Simulation summary

## Co2B in I4/mcm, +1.6% biaxial strain in the (001) plane, other dimensions held
PBEsol results
lowest zone-centre optic mode frequency (negative when imaginary): 156.9 cm⁻¹

## Pt6HfSi4 in P-6m2
r2SCAN results
lowest zone-centre optic mode frequency (negative when imaginary): 25.59 cm⁻¹

## PdTa2 in P4/nmm, +0.75% shear strain between [001] and [100]
EAM (force field) results
remark: without LO-TO splitting
top zone-centre optical mode: 160 cm⁻¹

## CuGaOS in R-3m
PBEsol results
remark: doubtful: the cell is unstable against strain in DFT
elastic stiffness constant C11: 110.2 GPa
elastic stiffness constant C12: 147.0 GPa
elastic stiffness constant C13: 94.09 GPa
elastic stiffness constant C33: 182.3 GPa
elastic stiffness constant C44: -13.65 GPa

## LuSrO4 in Cm
HSE06 results
remark: doubtful: a missing or small moment may come from starting with too little spin, or none
lowest zone-centre optic mode frequency (negative when imaginary): -170.2 cm⁻¹

## ZrSiO4 in I41/amd, +4.5% biaxial strain in the (110) plane
LC-ωPBE results
calculated Eg: 11.80 eV
experiment: unstrained ZrSiO4 (body-centred tetragonal, I41/amd): band gap 6.5 eV (approximate experimental value)

## Zn2GeSiN4 in Pm
optB88-vdW results
remark: doubtful: it includes the strain energy of another functional's geometry
formation energy from the elements: -0.57 eV atom⁻¹

## Cd2Hg2ZnS5 in I-4m2, -1% biaxial strain in the (001) plane
PET-OMat-S (machine-learned potential) results
remark: without LO-TO splitting
top zone-centre optical mode: 281 cm⁻¹

## AlTi4C2As in P-6m2
PBEsol results
formation energy from the elements: -0.87 eV atom⁻¹

## Al2AsSb in Pmn21
PET-MAD-S 1.6 (machine-learned potential) results
incompressibility: 58 GPa

## Al2GaInP4 in Amm2
HSE06 results
calculated Eg: 2.19 eV

## CuPtLa2C in P4/mmm
r2SCAN results
volume: 22.2 A^3/atom

## ZnCdTi4O10 in Amm2
HSE06 results
average nearest-neighbor distance around Cd (CN = 4): 2.190 Å

## Zr2HfS2Se2Te2 in Cm
rVV10 results
lowest zone-centre optic mode frequency (negative when imaginary): 47.88 cm⁻¹

## B2NP in I-42d
vdW-DF-cx results
average electron effective mass: 0.34 m_e

## Re2Fe2TiSc in Imm2
PBEsol+SOC results
magnetic moment: 0.53 μB per atom

## MoSc2B6 in P6/mmm
r2SCAN results
incompressibility: 234 GPa

## NbTiGe in P-62m
PBEsol results
formation energy from the elements: -0.63 eV atom⁻¹

## Al4PAsSb2 in P-4m2
PBEsol results
remark: doubtful
average high-frequency dielectric constant: 10.74
n_avg (long-wavelength limit, mean over directions): 3.277

## Ti2ZrS2Se4 in P3m1, on the lattice of ZrSn2S2Se4
rVV10 results
remark: without LO-TO splitting
top zone-centre optical mode: 287 cm⁻¹

## RbAsSe3 in Immm
HSE06 results
remark: doubtful
hole effective mass (harmonic mean over directions): 0.868 m_e

## MoSiC2 in Pmn21
PBEsol results
D(E) averaged from about 0.2 eV below to about 0.2 eV above EF: 0.571 states/eV per atom

## CaSrBa2Se4 in Cmmm
SCAN+rVV10 results
volume: 32.5 A^3/atom

## B3 AlP, +0.5% biaxial strain in the (110) plane
GFN1-xTB (tight binding) results
volume: 21.7 A^3/atom